r2SCAN+rVV10 gives a free-standing (111) slab of polar orthorhombic (Pca21) ZrO2 with 8 cation layers (polar axis c, with 1 × (OH⁻ added on the positive face and H⁺ added on the negative face) per 46 Å² cell) (remark: not checked against measurements) an average Bader charge on the cations of cation plane 7, counting from the surface with positive polarization charge of 2.68 e and an average Bader charge on the cations of cation plane 8, counting from the surface with positive polarization charge of 2.66 e.

r2SCAN+rVV10 predicts that a free-standing (011) slab of polar orthorhombic (Pca21) Hf0.5Zr0.5O2 with 8 cation layers (polar axis c, Hf and Zr in alternate planes, with 1 × (NH2⁻ added on the positive face and H⁺ added on the negative face) per 37 Å² cell) (remark: not checked against measurements) has an average Bader charge on the cations of cation plane 7, counting from the surface with positive polarization charge of 2.68 e and an average Bader charge on the cations of cation plane 8, counting from the surface with positive polarization charge of 2.62 e.

r2SCAN+rVV10 predicts that a free-standing (011) slab of polar orthorhombic (Pca21) HfO2 with 8 cation layers (polar axis c, at +1.5% biaxial strain, with 1 × (OH⁻ added on the positive face and H⁺ added on the negative face) per 38 Å² cell) (remark: not checked against measurements) has an average Bader charge on the cations of cation plane 7, counting from the surface with positive polarization charge of 2.68 e and an average Bader charge on the cations of cation plane 8, counting from the surface with positive polarization charge of 2.61 e.